[DFT (PBEsol)] GaMn₃Hf₂ (space group #194), Pb at the Ga position, 1 out of 6: density of states N(E) averaged over approximately E_F ± 0.4 eV = 1.051 states/eV per atom
[vdW-DF-C09] Pd₄Hf₃Ge₂Si₂ (space group #12), neutral O in an interstitial position, 33-atom cell, μ_i = μ_i(pure element) (remark: doubtful: it includes the strain energy of another functional's geometry): E_f = -2.65 eV
[DFT (PBEsol)] InAgSeTe (space group #160), I at the Te position, 1 out of 7: substitutional energy = -0.58 eV
[r2SCAN meta-GGA] Cd₃STe₂ (space group #156), Bi at the S position, 1 out of 4: calculated energy gap between occupied and unoccupied states = 0.099 eV
[DFT (PBEsol)] Cd₆MgSeTe₆ (space group #160): calculated max. energy gap near E_F = 0.701 eV, calculated energy gap between occupied and unoccupied states = 0.701 eV
[DFT (PBEsol)] DyFeSi (space group P4/nmm): net spin moment = 1.70 μB/atom; vs experiment: saturation moment per atom = 1.73 μB (PbFCl type)
[PET-MAD-S 1.6 (machine-learned potential)] Ta3WRu2 (space group P4/mmm): elastic constant C44 = 92.24 GPa, isotropic Poisson ratio (VRH) = 0.303, longitudinal sound speed in the polycrystalline material = 4.406 km s⁻¹, polycrystalline shear wave velocity = 2.344 km s⁻¹, elastic Debye temperature θ_D = 308.5 K
[r2SCAN meta-GGA] LaMgNaTeO₆ (space group #11), vanadium at the Te position, 1 out of 4: unit-cell parameter a = 5.534 angstrom, b = 5.504 angstrom, c-axis length = 7.848 angstrom, mean dopant–neighbour distance over the 6 closest atoms = 1.915 angstrom, lattice volume change on a per-atom basis = -0.977 %
[DFT (PBEsol)] CuClI (space group P-1), (100) surface, 8.1 Å film: E_surf = 0.26 J/m2
[r2SCAN meta-GGA] MgCdZn4O6 (space group C2/m): mean atomic volume = 10.3 Å³/atom
[DFT (PBEsol)] CoFeMnTi (space group #216): formation energy per atom = -0.22 eV atom⁻¹
[HSE06 hybrid DFT] AgAu₂PdCa₄(11-20) surface (space group #166), 5.0 Å slab (remark: doubtful: it includes the strain energy of another functional's geometry): E_surf = 0.56 J/m2